First-principles data

Q: What does r2SCAN give for an In substitutional on B (In(B)) in B2CS [I-42d] (on 1 of 32 sublattice sites)?
A: The unit-cell parameter a is 4.203 Å, the lattice parameter c is 8.283 Å, the average bond length at the dopant site (2 nearest neighbors) is 2.027 Å and the change in average atomic volume is 3.641 %.

Task: estimate the HSE06 result for an As substitutional on Se (As(Se)) in RbFeSe2 [C2/c] (on 1 of 16 sublattice sites).
Answer: unit-cell parameter a 7.635 Å, b 12.39 Å, lattice parameter c 5.803 Å, average bond length at the dopant site (2 nearest neighbors) 2.403 Å and change in average atomic volume 0.111 %